DFT results

Crystal  Case  Theory  Remark  Result
4H-SiC  F–O complex (F_{C}–O_{i}), 4H, q = +1, C site (4 × Si at 1.89 Å)  r2SCAN  such values missed their lab check; the frozen core may make Si's shifts 10 to 20% too large  silicon 2p initial-state core-level shift (CLS) in binding energy with respect to the pristine crystal, for the one atom with the lower value among 2 inequivalent types 2.1 Å from the center of the defect 0.67 eV; initial-state Si 2p core-level binding energy shift relative to the pristine crystal, averaged over 2 atoms at 2.1 Å from the defect center (higher value of 2 inequivalent site types at that distance) 1.50 eV; initial-state chemical shift of the silicon 2p binding energy for one atom 2.2 Å from the centre of the defect, referenced to the perfect lattice 0.66 eV; Si 2p ΔBE (initial state, defective minus perfect crystal, 2-atom average at 3.5 Å from the defect center) 0.46 eV
diamond cubic Si  Sb–Cl complex (Sb_{Si}–Cl_{i}), charge state 0  r2SCAN  such values missed their lab check; one k-point can split like atoms by about 0.3 eV; the frozen core may make Si's shifts 10 to 20% too large  initial-state chemical shift of the silicon 2p binding energy for one atom 2.5 Å from the centre of the defect, referenced to the perfect lattice -0.01 eV; initial-state chemical shift of the silicon 2p binding energy for one atom 2.7 Å from the centre of the defect, referenced to the perfect lattice -0.02 eV; initial-state chemical shift of the silicon 2p binding energy for one atom 2.8 Å from the centre of the defect, referenced to the perfect lattice 0.01 eV; initial-state chemical shift of the silicon 2p binding energy for one atom 3.2 Å from the centre of the defect, referenced to the perfect lattice 0.42 eV; initial-state chemical shift of the silicon 2p binding energy for one atom 3.6 Å from the centre of the defect, referenced to the perfect lattice 0.08 eV; initial-state chemical shift of the silicon 2p binding energy for one atom 3.9 Å from the centre of the defect, referenced to the perfect lattice -0.05 eV
α-quartz SiO2  C interstitial (C_{i}), charge state -2  r2SCAN  such values missed their lab check; the frozen core may make Si's shifts 10 to 20% too large  Si 2p BE shift vs. the defect-free crystal in the initial-state approximation (single atom 2.2 Å from the defect centre, 3rd highest in value of 3 environments at this distance) -2.96 eV; silicon 2p initial-state chemical shift in binding energy, referenced to the perfect lattice, for the atom with the 2nd highest value among 3 distinct kinds lying 2.2 Å from the centre of the defect -2.90 eV; silicon 2p initial-state core-level shift (CLS) in binding energy with respect to the pristine crystal, for the one atom with the highest value among 3 inequivalent types 2.2 Å from the center of the defect -2.25 eV; initial-state chemical shift of the silicon 2p binding energy for one atom 3.4 Å from the centre of the defect, referenced to the perfect lattice -1.72 eV